the study of a defect (r²SCAN+rVV10, against HSE06's band edges, with one trapped carrier's self-interaction removed) predicts that a substitutional beryllium impurity at the boron site (Be_B) in BPSe2S2 (C2) has an E_form (mid-gap Fermi level, growth conditions favoring the defect) of 0.34 eV.
the study of a defect (r²SCAN+rVV10, against HSE06's band edges) predicts that an interstitial hydrogen atom (H_i) in K2PdF4 (potassium tetrafluoropalladate(II)) (I4/mmm) has an E_form (mid-gap Fermi level, growth conditions favoring the defect) of 2.20 eV.
the study of a defect (r²SCAN, against HSE06's band edges) predicts that Pb on Bi's site in epsilon-Bi2O3 (Pccn) has an E_form (mid-gap Fermi level, growth conditions favoring the defect) of 0.40 eV.
the study of a defect (r²SCAN, against HSE06's band edges, with one trapped carrier's self-interaction removed) gives Nb on W's site in BiAuW2O8 (C2/c) an E_form (mid-gap Fermi level, growth conditions favoring the defect) of -0.39 eV and an acceptor-related emission peak energy of 1.70 eV.
the study of a defect (r²SCAN, against HSE06's band edges) predicts that a substitutional phosphorus impurity at the sulfur site (P_S) in InAlS3 (P61) has an E_form (mid-gap Fermi level, growth conditions favoring the defect) of 1.47 eV, an acceptor-related emission peak energy of 1.25 eV and a classical capture barrier of 0.65 eV.
the study of a defect (r²SCAN, against HSE06's band edges) predicts that a substitutional yttrium impurity at the thorium site (Y_Th) in fluorite thorium oxide has an E_form (mid-gap Fermi level, growth conditions favoring the defect) of -0.59 eV.
the study of a defect (r²SCAN, against HSE06's band edges) predicts that interstitial H in BaAl2S4 (Cccm) has an E_form (mid-gap Fermi level, growth conditions favoring the defect) of 2.17 eV.
the study of a defect (r²SCAN+rVV10, against HSE06's band edges) predicts that an interstitial hydrogen atom (H_i) in InSI (indium sulfoiodide) (P21/c) has an E_form (mid-gap Fermi level, growth conditions favoring the defect) of 0.98 eV.
the study of a defect (r²SCAN+rVV10, against HSE06's band edges) gives an interstitial hydrogen atom (H_i) in CsLiS (P4/nmm) an E_form (mid-gap Fermi level, growth conditions favoring the defect) of 1.45 eV.
the study of a defect (r²SCAN, against HSE06's band edges) predicts that N on O's site in PbThV2O8 (I-4) has an E_form (mid-gap Fermi level, growth conditions favoring the defect) of 2.89 eV, an acceptor-related emission peak energy of 1.39 eV and a classical capture barrier of 0.55 eV.
the study of a defect (r²SCAN+rVV10, against HSE06's band edges) predicts that interstitial H in Pd(NO3)2 (P21/c) has an E_form (mid-gap Fermi level, growth conditions favoring the defect) of 2.25 eV.
the study of a defect (r²SCAN+rVV10, against HSE06's band edges) gives an interstitial hydrogen atom (H_i) in Cs2Ag2ZrTe4 (C222) an E_form (mid-gap Fermi level, growth conditions favoring the defect) of 1.88 eV and a formation energy of H_i⁺ at the VBM of 1.15 eV.